Calculated properties

formula & space group & theory & net moment [μB per atom] \\
\hline
triclinic Na$_{2}$AgPdBr$_{6}$ & P1 & r2SCAN+rVV10 & 0.10 \\
monoclinic Na$_{2}$CrMoO$_{4}$ & P2/m & r2SCAN+U & 0.00 \\